Calculated properties

Mn<sub>2</sub>SrSb<sub>2</sub> in P-3m1, no. 164 by DFT-HSE06 => computed least direct gap 2.02 eV, computed band gap with spin-orbit coupling 0.74 eV
SnK<sub>4</sub>As<sub>2</sub>F<sub>14</sub> in P-1, no. 2 by DFT-r2SCAN => mean Bader basin volume (K) 18.9 Å³, mean Bader basin volume (Sn) 9.3 Å³, mean Bader basin volume (As) 16.0 Å³, mean Bader basin volume (F) 15.4 Å³
Bi<sub>2</sub>PtCa<sub>3</sub> in Pnma, no. 62 by r²SCAN+rVV10 => plasma frequency 0.35 eV, rms Fermi velocity 2.33 ×10⁵ m/s, lowest plasma frequency 0.26 eV, highest plasma frequency 0.49 eV, resistivity times mean free path along best axis 533 ×10⁻¹⁶ Ω m²
BiY in P6<sub>3</sub>/mmc, no. 194 by r²SCAN+rVV10 => states at the Fermi level 0.14 per eV per atom
SiPF in P3m1, no. 156 by r²SCAN+rVV10 => computed band gap 2.76 eV
N<sub>4</sub>H<sub>18</sub>Te<sub>2</sub>O<sub>10</sub>F<sub>6</sub>S<sub>2</sub> in P1, no. 1 by r²SCAN+rVV10 => elastic constant (C44) 11.2 GPa, elastic constant (C55) 9.4 GPa, elastic constant (C66) 9.2 GPa, elastic constant (C14) -2.0 GPa, elastic constant (C15) -4.5 GPa, elastic constant (C16) 0.7 GPa
InMg<sub>2</sub>Sr in Cmcm, no. 63 by DFT-r2SCAN => unscreened plasma energy of free electrons 3.57 eV, least unscreened plasma energy over polarisations 3.11 eV, lowest plasmon 10.59 eV, plasmonic quality −ε1/ε2 at 633 nm 0.32, sunlight absorbed by an opaque piece 37 %, daylight through a 10 nm film 30 %
Ga<sub>4</sub>ZrSc in Immm, no. 71 by DFT-r2SCAN => volume 17.4 Å³ per atom
VMnO<sub>4</sub> in Imma, no. 74 by r²SCAN+U => gap slope with pressure -78.9 meV/GPa, computed gap slope with log volume 8.32 eV, computed least direct gap slope with log volume 7.87 eV, log moment slope with log volume 0.25, hydrostatic bulk modulus 105 GPa
IrRhMoV in Pmmm, no. 47 by DFT-r2SCAN => states at the Fermi level 0.79 per eV per atom
PdNiHf<sub>2</sub> in C2/m, no. 12 by DFT-r2SCAN => states at the Fermi level 0.53 per eV per atom
C<sub>8</sub>H<sub>2</sub>O<sub>4</sub>Br<sub>4</sub> in C2/m, no. 12 by r²SCAN+rVV10 => field gradient Vzz (H) 2.24 ×10²¹ V/m², field gradient's asymmetry (H) 0.14, quadrupole coupling size (H) 0.155 MHz, highest NQR line (H) 0.122 MHz, field gradient Vzz (Br) 81.6 ×10²¹ V/m², field gradient's asymmetry (Br) 0.11
AlAgSe<sub>2</sub> in P-4m2, no. 115 by r²SCAN+rVV10 => mean Bader basin volume (Ag) 23.1 Å³, mean Bader basin volume (Al) 6.4 Å³, mean Bader basin volume (Se) 33.7 Å³
K2SO4 in Pnma by DFT-r2SCAN => electron density of states mass 0.52 m_e, effective density of conduction states at 300 K 9.3e+18 per cm³, distance to the next conduction band 1.37 eV, hole mass 8.3 m_e, hole density of states mass 7.1 m_e, effective density of valence states at 300 K 4.7e+20 per cm³
AlGa<sub>5</sub> in Cmmm, no. 65 by DFT-r2SCAN => mean Bader charge (Ga) -0.13 e, mean Bader charge (Al) 0.66 e
SnGaNi<sub>6</sub> in P-6m2, no. 187 by DFT-r2SCAN => states at Fermi level with spin-orbit coupling 0.59 per eV per atom